Simulation summary

PtCdF6 [No. 148] / r²SCAN / ε(0) 5.1
Na2La2Se3S [No. 8] / r²SCAN / ε(0) 14.0
MgBe2ZnSeS3 [No. 8] / r2SCAN+D3(BJ)-ATM / ε(0) 7.8
CsRbLi2Zn2O4 [No. 21] / r²SCAN / ε(0) 12.9
Cs2KZrOH5 [No. 107], under uniaxial strain of +0.5% in the [100] direction / r²SCAN / ε(0) 9.8
SrCuTeF [P4/nmm], -1.2% uniaxial strain along [100] / GGA-PBEsol / ε(0) 13.4
zinc silicate-III [No. 62], (010) plane strained biaxially by +0.5% / r²SCAN / ε(0) 6.4 [measured: unstrained Zn2SiO4 (willemite, R-3): static permittivity = 6.5 (ceramic, microwave frequency, up to 97% dense)]
Cd4S2SeTe [No. 8] / r²SCAN (remark: doubtful) / ε(0) 9.9